Calculated properties

Within SevenNet-l3i5 (machine-learned potential), RuPt2NiAl4 in Cmmm is found to have a formation energy per atom of -0.9 eV per atom. Ba3Mg2Cu2Sb4 in P-3m1 was studied in LDA, where its formation energy per atom equals -0.7 eV per atom. Mg3ZnSeS2Te in C2 was studied in r²SCAN, where its formation energy per atom equals -1.3 eV per atom. Within rVV10, VS3 in P-1 is found to have a formation energy per atom of -0.7 eV per atom.